Simulation summary

| Formula | Space group | System | Method | Remark | Result |
|---|---|---|---|---|---|
| alpha-aluminium oxide | - | Ga_Al-Cu_i pair, charge +3, spin 1, about C1 symmetry, nucleus: O with 1 Cu at 1.92 Å and 4 Al at 1.92 to 2.12 Å, 1.92 Å from the atom with the most spin | HSE06 | - | ¹⁷O isotropic hyperfine coupling constant -18.7 MHz; ¹⁷O anisotropic HFCC A_aniso (A∥ = A_iso + 2A_aniso) -15.0 MHz; ¹⁷O quadrupolar coupling constant CQ -3.50 MHz; EFG asymmetry (Vxx − Vyy)/Vzz 0.83; N↑ − N↓ in the atom's Voronoi cell 0.158 electrons; site-projected net spin of s character (PAW sphere) 0.006 electrons |
| monoclinic hafnium dioxide | - | Rh_Hf, charge +1, spin 1, about C1 symmetry, nucleus: O with 1 Rh at 1.90 Å and 2 Hf at 2.12 Å, 1.9 Å from the atom with the most spin | HSE06 | - | ¹⁷O isotropic hyperfine coupling constant -6.71 MHz; ¹⁷O anisotropic HFCC A_aniso (A∥ = A_iso + 2A_aniso) -10.5 MHz; ¹⁷O quadrupolar coupling constant CQ -6.76 MHz; EFG asymmetry (Vxx − Vyy)/Vzz 0.11; N↑ − N↓ in the atom's Voronoi cell 0.099 electrons; site-projected net spin of s character (PAW sphere) 0.002 electrons |
| monoclinic ZrO2 | P21/c | Ga on Zr's site next to Ga on Zr's site, charge -1, spin 1/2, about C1 symmetry, nucleus: O with 2 Zr at 2.02 to 2.04 Å and 1 Ga at 2.07 Å, 2.56 Å from the atom with the most spin | HSE06 | this charge is never the stable one | ¹⁷O isotropic hyperfine coupling constant -8.07 MHz; ¹⁷O anisotropic HFCC A_aniso (A∥ = A_iso + 2A_aniso) -7.93 MHz; ¹⁷O quadrupolar coupling constant CQ -0.88 MHz; EFG asymmetry (Vxx − Vyy)/Vzz 0.22; N↑ − N↓ in the atom's Voronoi cell 0.043 electrons; site-projected net spin of s character (PAW sphere) 0.001 electrons |
| monoclinic gallia | - | Fe_Ga-Li_Ga pair, charge -1, spin 2, on the Ga site with 4 O at a mean 1.84 Å and the Ga site with 6 O at a mean 2.00 Å, about C1 symmetry, nucleus: O with 2 Ga at 1.84 to 1.85 Å and 1 Fe at 1.93 Å, 1.93 Å from the atom with the most spin | HSE06 | - | ¹⁷O isotropic hyperfine coupling constant -15.2 MHz; ¹⁷O anisotropic HFCC A_aniso (A∥ = A_iso + 2A_aniso) 1.69 MHz; ¹⁷O quadrupolar coupling constant CQ 6.61 MHz; EFG asymmetry (Vxx − Vyy)/Vzz 0.19; N↑ − N↓ in the atom's Voronoi cell 0.073 electrons; site-projected net spin of s character (PAW sphere) 0.007 electrons |
| bixbyite indium sesquioxide | Ia-3 | Ga_In-Ga_In pair, charge +1, spin 1/2, on the In site with 6 O at a mean 2.18 Å and the In site with 6 O at a mean 2.19 Å, about C1 symmetry, nucleus: O with 4 In at 2.13 to 2.27 Å, 2.65 Å from the atom with the most spin | HSE06 | - | ¹⁷O isotropic hyperfine coupling constant -11.3 MHz; ¹⁷O anisotropic HFCC A_aniso (A∥ = A_iso + 2A_aniso) -13.8 MHz; ¹⁷O quadrupolar coupling constant CQ -1.27 MHz; EFG asymmetry (Vxx − Vyy)/Vzz 0.49; N↑ − N↓ in the atom's Voronoi cell 0.076 electrons; site-projected net spin of s character (PAW sphere) 0.002 electrons |
| cubic yttrium(III) oxide | Ia-3 | Ca_Y-Ge_Y pair, charge +1, spin 1/2, on the Y site with 6 O at a mean 2.28 Å and the Y site with 6 O at a mean 2.28 Å, about C1 symmetry, nucleus: O with 4 Y at 2.20 to 2.36 Å, 2.75 Å from the atom with the most spin | DD-PBE0 on HSE06 geometries | - | ¹⁷O isotropic hyperfine coupling constant -13.3 MHz; ¹⁷O anisotropic HFCC A_aniso (A∥ = A_iso + 2A_aniso) -10.2 MHz; ¹⁷O quadrupolar coupling constant CQ 0.91 MHz; N↑ − N↓ in the atom's Voronoi cell 0.056 electrons |
| zircon-type hafnium orthosilicate | - | Mn_Hf, charge -2, spin 5/2, about D2d symmetry, nucleus: O with 1 Si at 1.60 Å, 1 Hf at 2.03 Å and 1 Mn at 2.42 Å, 2.42 Å from the atom with the most spin, mean of 4 alike | DD-PBE0 on HSE06 geometries | - | ¹⁷O isotropic hyperfine coupling constant -4.60 MHz; ¹⁷O anisotropic HFCC A_aniso (A∥ = A_iso + 2A_aniso) -1.14 MHz; ¹⁷O quadrupolar coupling constant CQ -3.53 MHz; N↑ − N↓ in the atom's Voronoi cell 0.028 electrons |
| quartz (silicon dioxide) | P3221 | N_O-S_O pair, charge 0, spin 1/2, about C1 symmetry, nucleus: O with 2 Si at 1.61 to 1.62 Å, 2.62 Å from the atom with the most spin | PBEsol on HSE06 geometries | - | ¹⁷O isotropic hyperfine coupling constant -1.46 MHz; ¹⁷O anisotropic HFCC A_aniso (A∥ = A_iso + 2A_aniso) -7.87 MHz; ¹⁷O quadrupolar coupling constant CQ -4.73 MHz; N↑ − N↓ in the atom's Voronoi cell 0.045 electrons |